crystal, space group, method, volume [Å³ per atom]
YCuSTe, R-3m, HSE12, 23.8
Hg1 S2 Zn1, "Pmn2_1, orthorhombic", hybrid DFT (HSE06), 23.9